Bi₂Co₃Zr₂ (space group No. 115) by r2SCAN → total magnetic moment per atom 0.42 μB per atom
Y2FeCo3 (space group P63/mmc) by PBE → total magnetic moment per atom 0.82 μB per atom
tetragonal BiOBr by rev-vdW-DF2 → total magnetic moment per atom 0.00 μB per atom
ordered BaHf₀.₂₅Ti₀.₇₅O₃ (space group No. 160) by r²SCANh → total magnetic moment per atom 0.00 μB per atom
TaO₂I (space group No. 63) by r²SCAN+rVV10 → total magnetic moment per atom 0.00 μB per atom
CuCrZrSe4 (space group Cm) by r²SCAN+rVV10 → total magnetic moment per atom 0.00 μB per atom
CoZrF6 (space group Pmmm) by r²SCAN+U → total magnetic moment per atom 0.00 μB per atom
NbLi₂O₂F (space group No. 194) by PBEsol → total magnetic moment per atom 0.00 μB per atom
zinc-blende ScP by HSE06 → total magnetic moment per atom 0.00 μB per atom
Pd₂MnTiSb₂ (space group No. 122) by PBE → total magnetic moment per atom 0.00 μB per atom
Cr₃ScMg₂Se₈ (space group No. 166) by r2SCAN → total magnetic moment per atom 0.00 μB per atom
CuNa₂As (space group No. 63) by HSE06 → total magnetic moment per atom 0.00 μB per atom
InPb₂CsO₆ (space group No. 12) by r²SCAN+rVV10 → total magnetic moment per atom 0.00 μB per atom
AgK₆O₂Cl (space group No. 123) by HSE06 → total magnetic moment per atom 0.00 μB per atom
Fe₂Ca₂O₅ (space group No. 123) by r²SCAN+U → total magnetic moment per atom 0.00 μB per atom
Cu₃NaO₄ (space group No. 223) by r2SCAN (remark: the magnetic order is undecided) → total magnetic moment per atom 0.00 μB per atom
PbLuCuS3 (space group R3m) by r²SCAN+rVV10 → total magnetic moment per atom 0.00 μB per atom
NiCo₃V (space group No. 8) by r2SCAN → total magnetic moment per atom 0.91 μB per atom
Tl₄HgMg₄Li (space group No. 194) by r2SCAN → total magnetic moment per atom 0.00 μB per atom
LiLu5Ti2O12 (space group Cc) by r²SCANh → total magnetic moment per atom 0.00 μB per atom
Mg2ZnN2 (space group P63/mmc) by r²SCANh → total magnetic moment per atom 0.00 μB per atom
Fe₂LaSb₂ (space group No. 139) by r2SCAN → total magnetic moment per atom 0.00 μB per atom
TlCu(CN)2 (space group Immm) by r2SCAN → total magnetic moment per atom 0.00 μB per atom
Fe₄Cs₂O₉ (space group No. 164) by r²SCAN+U → total magnetic moment per atom 0.00 μB per atom
Al₃GaNi₂Sc₃ (space group No. 174) by r2SCAN → total magnetic moment per atom 0.00 μB per atom
Co4Be (space group P-3m1) by r2SCAN → total magnetic moment per atom 0.00 μB per atom
GdCo3B (space group Pm-3m) by r2SCAN → total magnetic moment per atom 1.17 μB per atom
LiBaInP2 (space group P21/c) by PBE → total magnetic moment per atom 0.00 μB per atom
BiAgOS (space group No. 54) by r²SCAN+rVV10 → total magnetic moment per atom 0.00 μB per atom
Ni₃Co₂Th (space group No. 191) by r2SCAN → total magnetic moment per atom 0.00 μB per atom
NbCsN₂ (space group No. 92) by PBE → total magnetic moment per atom 0.00 μB per atom
GaTeI (space group No. 156) by r²SCAN+rVV10 → total magnetic moment per atom 0.00 μB per atom